Computed values

formula  space group  case  theory  remark  result
Mo2C  Pbcn  Li migration by the vacancy mechanism, on Mo's site, paired with a vacancy of Mo, axes a < c < b  r2SCAN  -  Bader charge of Li in the lowest-energy configuration 0.86 e; μ(Li) in the lowest-energy state 0 μB; ground-state relaxation volume -6.2 Å^3; shortest Li-C distance in the lowest-energy state 2.08 angstrom
monoclinic HfO2  P21/c, monoclinic  interstitial lithium atom adjacent to an aluminum-on-hafnium substitution, charge 0, atom: Li with 5 O at 1.89 to 2.07 Å, 1 Al at 2.37 Å and 1 Hf at 2.72 Å, part of the defect  r2SCAN  -  ground-state q_Bader(Li) 0.83 e
single interstitial Li atom in a-Mo2C  -  starting positions at the largest voids, after relaxation, mean over sites  r2SCAN  a learned potential made the glass  net atomic charge of Li at its resting site from Bader analysis 0.80 e; volume assigned to lithium at rest by Bader partitioning of the charge density 2.4 Å^3; Li magmom, relaxed site 0 μB; shortest Li–X distance (X = any atom), relaxed geometry 1.96 angstrom
tetragonal Ta  P42/mnm, tetragonal  Li_i diffusion  r2SCAN  -  Bader charge of Li in the lowest-energy configuration 0.76 e; μ(Li) in the lowest-energy state 0 μB; ground-state relaxation volume 10.5 Å^3; shortest Li-Ta distance in the lowest-energy state 2.25 angstrom